Simulation summary

DFT-LDA gives Sb_Ga (q = 0) (site 2 of 2) in GaAlSb2 [No. 115] (relative to the pure elements, supercell of 48 atoms) (remark: doubtful: it includes the strain energy of another functional's geometry) a formation energy of 1.62 eV.

HSE gives neutral vanadium on the Ti site in Zr2Ti2VC5 [No. 166] (relative to the pure elements, supercell of 40 atoms) (remark: doubtful: it includes the strain energy of another functional's geometry) a formation energy of 1.20 eV.

r2SCAN+D3(BJ)-ATM gives V_O (q = 0) in Ca9Sn3O2 [No. 164] (relative to the pure elements, supercell of 28 atoms) (remark: doubtful: it includes the strain energy of another functional's geometry) a formation energy of 7.09 eV.

rev-vdW-DF2 predicts that Mo_W (q = 0) (site 2 of 2) in TiW2MoAl12 [No. 25] (relative to the pure elements, supercell of 32 atoms) (remark: doubtful: it includes the strain energy of another functional's geometry) has a formation energy of -0.67 eV.

rev-vdW-DF2 gives Ge_Si (q = 0) (site 6 of 6) in Sn3Ge7Si6 [No. 8] (relative to the pure elements, supercell of 48 atoms) (remark: doubtful: it includes the strain energy of another functional's geometry) a formation energy of -0.05 eV.

HSE predicts that a neutral Ti vacancy in Ti6NO [R-3] (32-atom cell, from the pure elements) (remark: doubtful: it includes the strain energy of another functional's geometry) has a formation energy of 3.51 eV.

rVV10 gives V_Se (q = 0) (site 3 of 3) in Pt2Se3Te [No. 10] (relative to the pure elements, supercell of 24 atoms) a formation energy of 1.80 eV.

r²SCAN predicts that V_In (q = 0) (site 4 of 5) in In5Al3As8 [No. 8] (relative to the pure elements, supercell of 32 atoms) (remark: doubtful: it includes the strain energy of another functional's geometry) has a formation energy of 3.92 eV.

r²SCAN gives V_Ta (q = 0) (next to 5 Al, 7 Cu, 3 Ta and 1 W) in Ta3WCu4Al4 [No. 8] (relative to the pure elements, supercell of 36 atoms) a formation energy of 3.75 eV.

r²SCAN gives V_Pb (q = 0) (next to 3 S and 3 Te) in Pb4CdSTe4 [No. 2] (relative to the pure elements, supercell of 30 atoms) a formation energy of 1.94 eV.

r²SCAN predicts that V_Te (q = 0) (site 6 of 7) in W2Mo2STe7 [No. 156] (relative to the pure elements, supercell of 36 atoms) (remark: doubtful: it includes the strain energy of another functional's geometry) has a formation energy of 1.72 eV.

r2SCAN+rVV10 gives a neutral Cd vacancy in CdZn2O3 [Cc] (36-atom cell, from the pure elements) (remark: doubtful: it includes the strain energy of another functional's geometry) a formation energy of 5.25 eV.

N12 gives Co_Ti (q = 0) in Ti6Co7Al16 [No. 225] (relative to the pure elements, supercell of 29 atoms) a formation energy of 0.44 eV.

BLYP predicts that V_Cu (q = 0) in Mn2CuGe [No. 123] (relative to the pure elements, supercell of 32 atoms) (remark: doubtful: it includes the strain energy of another functional's geometry) has a formation energy of 0.54 eV.

r2SCAN+SOC predicts that a neutral Rh-on-Nb antisite (8-fold site) in Nb6WRh [I4/mmm] (32-atom cell, from the pure elements) (remark: doubtful: it includes the strain energy of another functional's geometry) has a formation energy of -0.57 eV.

r²SCAN gives V_In (q = 0) (site 1 of 2) in In2S3 [No. 70] (40-atom supercell, S-rich conditions) a formation energy of 3.64 eV.